DFT results

dissociation of adsorbed cyclo[CH(SiCl$_{2}$)CHCHCHCH] into adsorbed Cp and SiCl$_{2}$ on the Ni-terminated (100) surface of δ-Ni$_{2}$Si (lattice parameters b < a < c)
functional: RPBE//rev-vdW-DF2
activation barrier from the adsorbed reactant: 1.13 eV

dissociative electron attachment to gas-phase GeCl$_{2}$I$_{2}$ yielding GeCl$_{2}$I⁻ + I
functional: ωB97M-V//ωB97X-D3(BJ)
remark: not checked against measurements
thermochemical threshold energy at 0 K: -1.52 eV

zinc-blende SiGe, Si-site Y, ordered-alloy cell, N↑ − N↓ equivalent to 1 μB with defect charge 0 and 0 μB with defect charge -1
functional: HISS + one-dimensional multiphonon theory with HSE06 coupling
remark: from an extrapolated curve; near or past the s-wave limit, so it only shows fast capture; such values missed their lab check badly, and real capture can be far faster
direct multiphonon capture cross-section at 300 K (hole capture at charge -1): 6.5e-17 cm²

O3-NiO$_{2}$
functional: rev-vdW-DF2
highest phonon frequency, without LO-TO splitting: 641 cm-1
zero-point energy: 0.083 eV/atom
vibrational entropy at 298 K per mole of formula units: 39.7 J/(mol K)

the Σ3 (110) twist grain boundary in rock-salt TaC
functional: r²SCAN + Landauer transport
remark: this method missed its lab check on pure metals' clean boundaries; may not be converged
specific resistance: 1.50 fΩ m²
mean electron reflection probability: 61.7 %
Landauer conductance per area: 0.4123 ×10¹⁵ S/m²

amorphous indium gallium zinc oxide with an atomic ratio of In:Ga:Zn = 3:2:1, O atom (bonded to 3 In and 1 Zn at 1.89 to 2.44 Å), melt-quench model no. 2, without defects
functional: DFT (r2SCAN)
remark: such values missed their lab check; a learned potential made the glass
quadrupole coupling C_Q of ¹⁷O: 3.88 MHz
field-gradient asymmetry η: 0.29

gaseous tricarbonyl(methylcyclopentadienyl)manganese (Mn(MeCp)(CO)3), C atom (bonded to 3 H and C), free molecule
functional: r²SCAN ΔSCF on r²SCAN+rVV10 geometries
remark: its lab check passed, but lacked some of these elements
core-level C 1s binding energy (from the vacuum level, calibrated to one measured line): 291.19 eV
core-level C 1s binding-energy shift (relative to C bonded to 4 H in gaseous CH4): 0.35 eV
initial-state part of the C 1s shift (relative to C bonded to 4 H in gaseous CH4): 1.10 eV
final-state (screening) part of the C 1s shift (relative to C bonded to 4 H in gaseous CH4): -0.75 eV

F2 adsorbed on dried amorphous SiO2, with strained, exposed Si and 1.4 free OH per nm², coverage 0.69 per nm², reacted: split into 2 × F (on Si), 1 F-F bond opened
functional: ωB97M-V//r²SCAN+rVV10
remark: the same calculation in r2SCAN+rVV10 missed its lab check; one small patch, and a learned potential made the glass; the surface is metastable, as it has a lower form; other products may be lower
reactive adsorption energy from the gas (negative if exothermic): -6.11 eV

hexagonal wurtzite Al$_{0.67}$Sc$_{0.33}$N(0001) slab between the Al-terminated (001) surfaces of two CoAl electrodes shorted together, 8 cation layers thick, ordered alloy with zigzag minority-cation chains, CsCl-type CoAl strained to match the film, abrupt interfaces, single domain
functional: r²SCAN+rVV10
remark: the same calculation in HSE06 missed its lab check; sensitive to spin
electron barrier (interface that the polarization points away from): 0.63 eV
electron barrier (interface that the polarization points toward): 1.54 eV
hole barrier (interface that the polarization points away from): 2.76 eV
hole barrier (interface that the polarization points toward): 1.85 eV

Si(110) with a monolayer of H (one on each outermost Si atom), etch step (*Si)(*SiH)2SiH + HCl(g) → (*SiH)2SiHCl + *SiH (HCl breaking the Si-Si back bond), cell area 1.25 nm²
functional: HSE06-D3(BJ)//r²SCAN+rVV10
remark: its k-points omit Γ, so the gap may be too wide
calculated gap of the thin slab with its surface states (before the step): 2.51 eV
highest occupied level of the slab (before the step, relative to vacuum): -5.54 eV
lowest unoccupied level of the slab (before the step, relative to vacuum): -3.03 eV
calculated gap of the thin slab with its surface states (at the transition state): 2.30 eV
calculated gap of the thin slab with its surface states (with the products adsorbed): 2.54 eV

bare Pd(110) following chlorine adsorption, 4.7 × 10¹⁴ cm⁻² Cl added, 0.86 nm² supercell
functional: RPBE//r²SCAN+rVV10
remark: its electronic state is in doubt; r2SCAN+rVV10 missed its lab check on level shifts; r2SCAN+rVV10's magnetism here may be an artefact
work function: 5.66 eV
change in work function from the unmodified surface: 1.11 eV

gaseous ZrF2(OH), name: difluoro(hydroxo)zirconium
functional: ωB97X-D3(BJ)
Hirshfeld charge on the Zr atom: 0.79 e
Hirshfeld charge on each F atom: -0.30 e
Hirshfeld charge on the hydroxo ligand: -0.20 e
Hirshfeld spin population on the Zr atom: 0.97
Hirshfeld spin population on each F atom: 0.01
Hirshfeld spin population on the hydroxo ligand: 0.01

clean TiN(100) surface, reaction MoO2Br2 → MoO2Br2* (between the inhibitors) at a full inhibitor layer of aniline (bound by aniline → C6H6N* + ½ H2; 4.5 per nm²), 1.78 nm² slab cell, gas phase at 10 Pa
functional: transition-state theory on rev-vdW-DF2//r²SCAN+rVV10
remark: not checked against measurements; from a constrained structure, not a true saddle; its electronic state is in doubt; the top may be a constrained point on the way into the layer; with estimated vibrations
log10 of the net rate per site in s⁻¹, ignoring competing reactions (250 °C): -8.6
log10 of the net rate per site in s⁻¹, ignoring competing reactions (400 °C): -6.9
log10 of the net rate per site in s⁻¹, ignoring competing reactions (550 °C): -5.8

amorphous indium gallium zinc oxide with an atomic ratio of In:Ga:Zn = 5:1:6, In atom (bonded to 5 O at 2.09 to 2.54 Å), melt-quench model no. 1, without defects
functional: r²SCAN with semicore states
remark: such values missed their lab check, which had only other elements; a learned potential made the glass
quadrupole coupling C_Q of ¹¹⁵In: 309 MHz

rutile GeO2 [P42/mnm], Ru on Ge's site, in its lowest form at each charge
functional: DFT (r2SCAN)
remark: the supercell may bias an open shell's anisotropy; not checked against measurements
lowest principal value of the elastic dipole (positive if it expands the crystal) (charge -1, Fermi level at the valence band top): 6.2 eV
middle principal value of the elastic dipole (positive if it expands the crystal) (charge -1, Fermi level at the valence band top): 10.4 eV
highest principal value of the elastic dipole (positive if it expands the crystal) (charge -1, Fermi level at the valence band top): 15.5 eV

reaction MoI4(g) + 3 SiH4(g) → MoSi2(s) + SiI4(g) + 6 H2(g)
functional: CCSD(T) with measured sublimation enthalpies and rev-vdW-DF2's formation energy of the solid
reaction enthalpy at 298 K: -4.49 eV

gas-phase oxidative addition Ru(Me-amd)2(CO) + H2O → RuH(Me-amd)2(OH)(CO), Me-amd: N,N'-dimethylacetamidinate
functional: ωB97X-D3(BJ)
Hirshfeld charge on the Ru in the first reactant: 0.47 e
O-H distance (reacting bond in the second reactant): 0.96 Å
O-H Mayer bond order (reacting bond in the second reactant): 1.00
Hirshfeld charge on the O in the second reactant: -0.33 e

seventh intermediate in the aqueous oxidation of the Si-Sn bond of SiF3-SnH3 (a cluster model of SiGeSn) by HO2⁻, 3 further explicit waters, etchant at 1 mol/L, multistep oxidation; at this point: adduct
functional: B3LYP-D4/C-PCM
Si-Sn distance (bond to the leaving group): 2.604 Å
Si-O distance (new bond): 1.765 Å
angle between the new bond and the bond to the leaving group: 85 degrees

rutile SnO$_{2}$, interstitial Mn atom, lowest-energy state along the hop path
functional: hybrid DFT (HSE06)
remark: the supercell may bias an open shell's anisotropy; not checked against measurements
lowest principal value of the elastic dipole (positive if it expands the crystal) (charge +3, Fermi level at the valence band top): 7.6 eV
middle principal value of the elastic dipole (positive if it expands the crystal) (charge +3, Fermi level at the valence band top): 11.5 eV
highest principal value of the elastic dipole (positive if it expands the crystal) (charge +3, Fermi level at the valence band top): 18.5 eV

wurtzite ZnO with Li on 8.33% of the cation sites and B on 8.33% of the cation sites, stress-free, one quasi-random Zn40Li4B4O48 cell, single domain
functional: r²SCAN+rVV10
remark: not checked against measurements
piezoelectric constant e33: 1.47 C/m²
piezoelectric constant e31: -0.40 C/m²
piezoelectric constant e15: -0.44 C/m²
piezoelectric constant e31,f of a clamped film: -1.09 C/m²

TiAl [P4/mmm, tetragonal], C bound to the Ti vacancy, C coordinated by 2 Al and 3 Ti, vacancy formation energy included, C referenced to diamond and removed Ti to elemental Ti
functional: r²SCAN+rVV10 on rescaled r²SCAN geometries
remark: not checked against measurements; run without spin, though r2SCAN would give the crystal moments; a site further from the vacancy may bind it more
solution energy (without zero-point energy): 1.76 eV

clean amorphous Al$_{2}$O$_{3}$ surface, top Al atom (originally bonded to 3 O) carrying 1 CH3COO (the surface has 1 H on its O atoms), 1.11 nm² supercell
functional: r²SCAN+rVV10
remark: one patch of a glass that a learned potential made
Bader charge of the Al atom: 2.58 e
total Bader charge of the ligands: -0.88 e
outward displacement of the Al atom: 0.14 Å
length of the Al atom's shortest bond to the surface: 1.71 Å
number of the Al atom's remaining bonds to the surface: 3

GaP, P-site C, charge state -1
functional: DFT (r2SCAN)
on-site force constant of C (in any direction): 15.7 eV/Å²

the gas-phase ligand exchange MoF6 + Al(C2H5)3 → Mo(C2H5)F5 + Al(C2H5)2F
functional: r²SCAN-D4//ωB97X-D3(BJ)
remark: not checked against measurements
reaction enthalpy at 298 K: -83.1 kJ/mol